With DFT (PBEsol), we obtain for AgAl3 (P2/c) a mean density of states in a window of roughly ±0.2 eV centred on E<sub>F</sub> of 0.339 states/eV per atom.

Calculations on MoZrS<sub>4</sub> (Pmmn) (+1.2% uniaxial strain along [100]) with GFN1-xTB (tight binding) (remark: doubtful: it relaxed to a cell whose proportions differ from the given one's by over 8%) yield a strain energy E<sub>s</sub> of 0.956 meV atom⁻¹ and a uniaxial stress (tension positive) of 1.051 GPa.

With DFT-LDA, we obtain for Ti<sub>2</sub>ZrHfN<sub>4</sub> (Pmm2) (remark: doubtful: it includes the strain energy of another functional's geometry) an E<sub>form</sub> of -2.05 eV/atom.

With DFT (PBEsol), we obtain for MgNiCuSn (F-43m) a single-crystal elastic constant C44 of 76.11 GPa, a directionally averaged bare plasma frequency of 6.496 eV, a ρ × λ (directional average) of 10.64 10⁻¹⁶ Ω m², a ν<sub>H</sub> of 0.332, a polycrystalline longitudinal sound velocity of 4.753 km/s and a transverse elastic wave velocity in the polycrystal of 2.385 km/s.

Calculations on ZnSr<sub>2</sub>Si<sub>3</sub> (Cm) with DFT-LDA yield a mean density of states in a window of roughly ±0.2 eV centred on E<sub>F</sub> of 0.260 states/eV per atom.

Calculations on YLaMg (I4mm) (+1.12% shear strain between [110] and [001]) with r2SCAN meta-GGA yield a min. optical phonon freq. at Γ (imag. as negative) of 47.76 cm-1.

With HSE06 hybrid DFT, we obtain for cobalt phosphosulphide (CoPS) (Pmn2<sub>1</sub>) (-1% uniaxial strain along [100]) a min. optical phonon freq. at Γ (imag. as negative) of 205.6 cm-1.

With r2SCAN meta-GGA, we obtain for TiSiC2 (P-4m2) (-0.5% uniaxial strain along [110]) a V/N of 11.7 Å³ per atom.

With HSE06 hybrid DFT, we obtain for Al<sub>3</sub>AgBa (I4mm) (on the lattice of BaAgGa3) a mean density of states in a window of roughly ±0.2 eV centred on E<sub>F</sub> of 0.379 states/eV per atom.

With HSE06+BSE, we obtain for elpasolite-type GaK<sub>2</sub>NaF<sub>6</sub> a binding energy E<sub>b</sub> of the lowest-energy direct exciton of 1.984 eV, a spectral position of the lowest-energy bright exciton of 7.327 eV and a n(589 nm) with excitonic effects of 1.470.

With DFT (PBEsol), we obtain for Ga<sub>3</sub>InPSb<sub>3</sub> (P3m1) (-1% uniaxial strain along [0001]) a V/N of 27.6 Å³ per atom.

With BEEF-vdW, we obtain for Ru<sub>2</sub>MoSi (P4/mmm) a V/N of 13.7 Å³ per atom.